Calculated properties

[r2SCAN+rVV10//rev-vdW-DF2] reaction Ir(MeCp)(chd)* → Ir(MeCp)* + chd* on Ir(211) precovered with 7.7 O per nm², 1.82 nm² cell, chd: 1,3-cyclohexadiene (remark: the same calculation in rev-vdW-DF2 missed its lab check on clean surfaces' barriers; the barrier may be far too high, as the path may not begin at the reactant's lowest pose; DFT didn't follow the whole path; it binds differently on the clean surface; the clean surface's value is doubtful): energy of the transition state less that on the clean surface, both relative to the gas = 3.32 eV
[PBE0-D4//rev-vdW-DF2] solid Ba(C5Me5)2(thf)2, molecular crystal, space group C2/c, 4 formula units per primitive cell (remark: the same calculation in rev-vdW-DF2 missed its lab check on differences between like compounds): sublimation enthalpy at 298 K = 154.9 kJ/mol
[harmonic transition-state theory on r2SCAN+rVV10//rev-vdW-DF2] dissociation of adsorbed MoF₆ into adsorbed MoF₅ and F on O-precovered Mo(110) (10.7 O atoms per nm²), 1.12 nm² cell (remark: the same calculation in rev-vdW-DF2 missed its lab check on clean surfaces' barriers; the layer rearranges into a higher form than its reference, and a lower one may exist; an adsorbed state may be short-lived; the layer has a lower arrangement that the search missed): log10 of the forward rate constant in s⁻¹ (200 °C) = 9.8, log10 of the forward rate constant in s⁻¹ (300 °C) = 10.3, log10 of the forward rate constant in s⁻¹ (400 °C) = 10.6
[HISS] normal As–As bond plus one extra O atom near the interface of Al₂O₃ with As-terminated In₀.₅Ga₀.₅As(001), 1.2 Å into the In0.5Ga0.5As from interface 1, the upper As-terminated (001) face of In0.5Ga0.5As against Al2O3 (remark: one site in one model; includes a wider rearrangement of the stack; not checked against measurements): binding energy (positive if bound) relative to a free O atom (charge 0 before and after) = 5.01 eV
[r2SCAN] cubic Y₂O₃ in Ia3̄, H interstitial complexed with the H interstitial, charge 0, C1 symmetry (remark: the structure may be metastable in r2SCAN): bond length H-O (the shortest at the defect) = 0.982 Å, distance H···O (to the nearest acceptor that the defect's H nearest to O faces) = 2 Å, bond length H-Y (the shortest at the defect) = 2.194 Å, net spin moment = 0 μB
[r2SCAN] amorphous In-Zn-O with In:Zn = 1:2, Zn atom (bonded to 4 O; 3.02 Å from the defect) at an O vacancy (charge +2; the missing O was bonded to 1 In and 3 Zn; nearest metals Zn at 2.5 Å, In at 2.8 Å, Zn at 2.9 Å, Zn at 3.0 Å and Zn at 3.1 Å) (remark: not checked against measurements; a learned potential made the glass; without the cell's charged background, about 0.2 eV higher per unit of positive charge; with the core hole its sign may differ): initial-state Zn 1s binding-energy shift (relative to its element's mean in the defect-free film) = -0.05 eV, initial-state Zn 1s binding-energy shift (relative to the same atom without the defect) = 0.17 eV
[HSE06 on r2SCAN+rVV10 geometries] Sc-P co-doped m-Hf₀.₅Zr₀.₅O₂ (P21/c), 6.25 cat% Sc and 6.25 cat% P, stress-free, one quasi-random Hf14Zr14Sc2P2O64 cell (remark: not checked against measurements): theoretical band gap (counting any defect levels) = 5.4 eV
[r2SCAN+rVV10 on rev-vdW-DF2 geometries] bare tetragonal SrTiO3(001), SrO-ended, ordered monolayer of the carboxylic acid C19H38O2 (R-COOH → RCOO* + H*, R = octadecyl, H* on a surface anion), 4.95 molecules per nm², 3 per cell (remark: not checked against measurements): reaction energy per molecule (from the uncoated surface and the gas, negative if favourable) = -3.63 eV
[ωB97X-D3(BJ)] reactant complex of the gas-phase ligand exchange AlH(CH3)2 + Al(N(CH3)2)3 → Al(N(CH3)2)(CH3)2 + AlH(N(CH3)2)2, singlet: Al-H distance (bond that the reaction forms) = 3.54 Å, Al-H Mayer bond order (bond that the reaction forms) = 0.00
[rev-vdW-DF2] adlayer of iPr-amd on Al/Cu-terminated θ-CuAl2(101), 1.88 nm² cell, iPr-amd: N,N'-diisopropylacetamidinate (remark: not checked against measurements; the surface itself rearranges; at best metastable in rev-vdW-DF2; may be far too high, as forms that rebuild the surface were set aside): mean formation energy per adsorbate (2.7 per nm², against CH4(g), NH3(g) and H2(g)) = 6.68 eV
[r2SCAN with half a core hole] a-InGaZnO₄ at a low density of 5.53 g/cm³, O atom (of a hydroxyl; neighbours Zn at 2.05 Å (which has 4 O), In at 2.12 Å (5 O); H at 0.967 Å; 0.97 Å from the defect) at interstitial H (charge +1; as a hydroxyl; nearest metals In at 2.5 Å, Zn at 2.6 Å, Zn at 2.8 Å, Ga at 2.9 Å and Zn at 3.2 Å), 1 eV broadening, energy scale calibrated to ZnO's measured peak (remark: such values missed their lab check; a learned potential made the glass): onset of the O K-edge absorption (where the cross-section reaches 0.25 Mb) = 532.91 eV, centroid of the O K-edge absorption (over 528 to 548 eV) = 539.79 eV, peak energy of the O K-edge absorption (1st of 3 peaks) = 536.0 eV, peak energy of the O K-edge absorption (2nd of 3 peaks) = 542.4 eV, peak energy of the O K-edge absorption (3rd of 3 peaks) = 546.6 eV
[rev-vdW-DF2 on r2SCAN+rVV10 geometries] SiOₓ glass (x = 1.5, simulated as Si₄₄O₆₆), reaction Si-O + HCl → Si-Cl + H-O of one molecule with one Si-O bond, at one 1.63 Å bond picked as typical, with the attacked Si bonded to 4 O, and the leaving O to 2 Si at an angle of 156° to the bond (remark: the same calculation in r2SCAN+rVV10 missed its lab check on reaction energies; the glass is a bond-switching model): reaction energy (from the free gas and the empty glass, negative if favourable) = 0.85 eV
[HSE06] an O vacancy near the interface of amorphous La2O3 on amorphous HfO2, 0.5 Å into the amorphous La2O3 from interface 1, total charge +2, reaction: among the atoms of H in the O vacancy + H on a nearby anion, a step that breaks La-O, La-O, La-O, La-O, La-H, Hf-O, Hf-H and O-H and forms La-H, La-O, La-O, La-O, La-H, La-H, O-H, Hf-O and Hf-H (remark: one path at one site in one model; a more direct path may be much lower; may include a change elsewhere in the stack; not checked against measurements): reverse barrier = 1.10 eV
[HISS] near-interface O vacancy in GeO₂/Ge(001), 1.9 Å into the amorphous GeO2 from interface 1, total charge +1, reaction: Ge-H-Ge → Ge-Ge + H on a nearby anion (remark: one path at one site in one model; not checked against measurements): forward barrier = 1.72 eV
[r2SCAN with a full core hole] amorphous In-Ga-Zn oxide (In:Ga:Zn = 1:3:2), O atom (neighbours Ga at 1.83 Å (which has 4 O), Ga at 1.88 Å (4 O), Zn at 2.02 Å (4 O)), defect-free, quenched sample 5, 1 eV broadening, energy scale calibrated to ZnO's measured peak (remark: not checked against measurements; a learned potential made the glass): peak cross-section of the O K-edge absorption (1st of 3 peaks) = 1.16 Mb, peak cross-section of the O K-edge absorption (2nd of 3 peaks) = 0.96 Mb, peak cross-section of the O K-edge absorption (3rd of 3 peaks) = 0.42 Mb
[r2SCAN] α-Ga2O3 (R-3c) with Ta on 1.56% of the Ga sites (6.5×10²⁰ cm⁻³), periodic array of neutral dopants, at the undoped r2SCAN lattice, site symmetry 1, no spin-orbit coupling (remark: not checked against measurements; another form is close in energy, and other methods may prefer it): share of the conduction band edge on Ta = 0.3 %, spin splitting of the conduction band edge (minority minus majority) = 0.008 eV
[r2SCAN+rVV10] aniline adsorbed on bare diamond(100), with symmetric dimers (2×1), coverage 0.99 per nm², intact (remark: this method missed its lab check): adsorption energy (negative if bound) = -5.86 eV
[HSE06] interstitial O near the interface of orthorhombic HfO2(100) on amorphous SiO2, 1.2 Å into the amorphous SiO2 from interface 1, bonded to 2 O at charge +2, bonded to 1 Hf + 1 Si at charge -2, Fermi level at the VBM of orthorhombic HfO2, against O2 molecules (remark: one site in one model; not checked against measurements): formation energy (charge 0) = 0.95 eV, formation energy (charge -1) = 3.68 eV
[ωB97M-V//ωB97X-D3(BJ)] insertion SiH(CH₃)₃(g) + GeH₂(g) → CH₃GeH₂SiH(CH₃)CH₃(g): reaction enthalpy at 298 K = -143.9 kJ/mol, Gibbs energy of reaction at 100 °C and 1 bar = -90.2 kJ/mol, Gibbs energy of reaction at 200 °C and 1 bar = -75.2 kJ/mol, Gibbs energy of reaction at 300 °C and 1 bar = -60.1 kJ/mol, Gibbs energy of reaction at 400 °C and 1 bar = -45.1 kJ/mol
[G0W0@ωB97X-D3(BJ)//ωB97X-D3(BJ)] gaseous TiCl(NH3), name: amminechlorotitanium (remark: not checked against measurements; a ground state's spin is unsure): binding energy of occupied level 7 (counted from the highest, with levels of like energy grouped) = 22.3 eV, binding energy of occupied level 8 (counted from the highest, with levels of like energy grouped) = 29.9 eV, binding energy of occupied level 9 (counted from the highest, with levels of like energy grouped) = 39.4 eV
[LC-ωPBE-D3(BJ)/SMD//B3LYP-D4] HO₂⁻ attack on the Ti-N bond of TiF₃-NH₂ in water, with the O-O bond of HO₂⁻ kept intact (cluster model of an oxidised Ti nitride surface), 3 further explicit waters, etchant at 1 mol/L, an alternative to the lowest path found, a path on which the metal first binds the new group (remark: this method missed its lab check; the metal has fewer neighbors than in many solids, so may react far more easily than its film; the metal may hold too few waters; ωB97M-V's barriers on metals are below measured ones): Gibbs energy barrier at 25 °C (largest rise from the reactants or any minimum reached first) = 44.6 kJ/mol
[r2SCAN on HSE06 geometries] wurtzite GaN, Fe replacing Ga complexed with Zn replacing Ga, charge 0, spin 2, about C1 symmetry, nucleus: Zn with 4 N at 1.99 to 2.13 Å, part of the defect, 3.19 Å from the atom with the most spin (remark: the isotropic part lacks core polarization): isotropic ⁶⁷Zn hyperfine coupling a = 4.87 MHz, axial ⁶⁷Zn hyperfine coupling b (A∥ = a + 2b) = -0.12 MHz
[RPBE//r2SCAN+rVV10] β-ZrF₄(100) decorated with a single ZrF₄ unit, ligand transfer F* + AlCl(CH3)2 → CH3* + AlFCl(CH3), which hands CH3 to the added Zr atom (originally bonded to 6 F), 1.54 nm² cell (remark: r2SCAN+rVV10 missed its lab check on barriers; a higher saddle may lie on the way; a lower path may exist; a surface atom is also pulled from its site; the product has a lower form): overall barrier (largest rise from any state to a later one, desorption included) = 1.10 eV
[r2SCAN] amorphous In-Ga-O with In:Ga = 1:1, O atom (bonded to 2 In and 1 Ga; 3.64 Å from the defect) at an O vacancy with one H 3.2 Å away (charge -1; as H on metal; the missing O was bonded to 3 In and 1 Ga; the metals nearest to the vacant site are Ga at 1.7 Å, In at 1.8 Å, In at 2.5 Å, Ga at 3.6 Å and Ga at 3.7 Å) (remark: not checked against measurements; a learned potential made the glass; metals trap two of the electrons, and in HSE06 such forms are almost never as stable as charge +1; without the cell's charged background, about 0.2 eV higher per unit of positive charge; with the core hole its sign may differ): initial-state O 1s binding-energy shift (relative to its element's mean in the defect-free film) = 0.04 eV, initial-state O 1s binding-energy shift (relative to the same atom without the defect) = 0.03 eV